| Crystal | Space group | System | Functional | Remark | Lowest optical phonon at the zone centre (negative if imaginary) [cm⁻¹] |
|---|---|---|---|---|---|
| rhombohedral CuOSc2 | R3m | +3% (0001) biaxial strain, out-of-plane dimension fixed | DFT (PBEsol) | - | 131.8 |
| PtNi2Zn | I-4m2 | - | r2SCAN meta-GGA | - | 147.8 |
| alpha-Bi | - | +3% strain applied along the [1-100] axis | DFT-LDA | doubtful: it relaxed to a cell whose proportions differ from the given one's by over 8% | 56.83 |
| rhombohedral CaPd2Sn | R-3m | +1.5% strain applied along the [1-100] axis | HSE06 hybrid DFT | - | 81.35 |